DFT results

formula; symmetry; system; method; remark; result
Al3Os2; I4/mmm, #139; isolated [100] nanowire with a diameter of 0.63 nm, made, 7-atom Al4Os3 repeat unit; RPBE on rescaled r2SCAN geometries; this method missed its lab check on elements' work functions; work function Φ 3.98 eV
the reaction AlH3(N(CH3)3)* → AlH3* + N(CH3)3* on Al/Co-terminated CoAl(110) precovered with 6.6 Cl per nm²; -; 0.91 nm² cell; harmonic transition-state theory on rev-vdW-DF2; "this method missed its lab check on clean surfaces' barriers; no saddle was found on the path; may be too fast, as any rise to the separated fragments isn't counted"; log10 of the unblocked reaction probability per gas-surface encounter at 300 °C (no blocking by the layer) 0.0
single Pt_Al defect 5.7 Å beneath the Al-terminated NiAl(100) surface; -; -; BEEF-vdW on rescaled rev-vdW-DF2 geometries; "the same calculation in rev-vdW-DF2 missed its lab check on pure metals; the clean slab may be magnetic"; substitution energy of Pt for Al relative to bulk Pt and bulk Al 0.74 eV
α-AlF3(01-12) with one added AlF3 unit; -; reaction Al(en)* + 3 F* → AlF3(en)(g) (en = ethylenediamine) at the added Al atom (originally bonded to 5 F), 1.92 nm² cell; rev-vdW-DF2//r2SCAN+rVV10; not checked against measurements; E_des of the etch product 3.82 eV
α-Al2O3; R-3c, #167; lanthanum-zirconium pair (La_Al–Zr_Al), charge +2, spin 1/2, about C1 symmetry, nucleus: Zr with 6 O at 2.00 to 2.10 Å, part of the defect, 5.41 Å from the atom with the most spin; hybrid DFT (HSE06); the isotropic part lacks core polarization; ⁹¹Zr dipolar hyperfine term T (A∥ = a_iso + 2T) -0.05 MHz
SiO2; P4_2/mnm, #136; rutile-type structure, uniaxial tension along [100], other stresses relaxed; DFT-PBEsol; "not checked against measurements; in r2SCAN an instability sets in before the peak"; ε_eng at peak tensile stress 20 %
a free-standing (101) film of 5 cation layers cut from polar orthorhombic (Pca21) ZrO2; -; polar axis c, bare; one-shot HSE06 on r2SCAN+rVV10 orbitals and geometries; "not checked against measurements; includes the effect of the field from its faces' net charge; it may have no barrier to the lower form; only metastable"; "slab energy in excess of the bulk crystal divided by the total area of both surfaces 1.680 J/m^2; E − E(bulk monoclinic P21/c) 840.1 meV per cation"
amorphous InZnO_x (In/Zn = 2/1); -; "Zn atom (bonded to 4 O; 2.95 Å from the defect) at interstitial H (charge -1; as a hydroxyl; nearest metals Zn at 2.5 Å, Zn at 2.6 Å, Zn at 2.6 Å, In at 2.7 Å and In at 2.8 Å)"; DFT (r2SCAN); "such values missed their lab check; a learned potential made the glass; it may ionize in a larger cell; metals trap two of the electrons, and in HSE06 such forms are almost never as stable as charge +1; the sign means little, as η is near 1"; "QCC C_Q for Zn-67 -20.2 MHz; asymmetry parameter η of the electric field gradient tensor 0.99"
TiRu; Pm-3m, #221; interstitial fluorine (F_i), lowest-energy site, F coordinated by 2 Ru and 4 Ti, F from HF with H2 as by-product; DFT (r2SCAN); not checked against measurements; "solution energy E_sol excluding zero-point energy 3.44 eV; heat of solution with zero-point correction 3.38 eV"
α-quartz GeO2; -; interstitial iron (Fe_i), at the lowest point of the migration energy curve; DFT-PBEsol; "the supercell may bias an open shell's anisotropy; not checked against measurements"; "lowest eigenvalue of the elastic dipole tensor in charge state +3, with the Fermi level at the VBM (positive for lattice expansion) -3.6 eV; intermediate principal double-force moment of the defect (elastic dipole, positive = expansive), charge +3, Fermi level at the top of the valence band -0.2 eV; highest principal component of the elastic dipole tensor, P_max (charge state +3, Fermi level at the valence band maximum, positive for expansion of the host) 2.2 eV"
Ta/InP(110) (single adatom, bare surface); -; -; HSE06//r2SCAN+rVV10; "the same calculation in r2SCAN+rVV10 missed its lab check on barriers; the adatom is metastable, as it's lower once it enters or rearranges the surface; it may sink or react before it hops; it lies within the top layers, so is no ordinary adatom"; lowest hopping diffusion barrier 1.665 eV
amorphous GaZnO_x (Ga/Zn = 1/2); -; "Zn atom (bonded to 4 O and 1 H; to 4 O without the defect; 1.97 Å from the defect) at interstitial H (charge -1; as H on metal; nearest metals Zn at 1.6 Å, Zn at 1.7 Å, Zn at 2.0 Å, Zn at 2.7 Å and Zn at 3.4 Å)"; DFT (r2SCAN); "not checked against measurements; a learned potential made the glass; usually not the lowest form at this charge; without the cell's charged background, about 0.2 eV higher per unit of positive charge; with the core hole its sign may differ"; "Zn 1s BE shift (initial state only) vs. mean Zn BE of the defect-free film -0.50 eV; initial-state contribution to the Zn 1s binding energy shift, referenced to the same atom with no defect present -0.14 eV"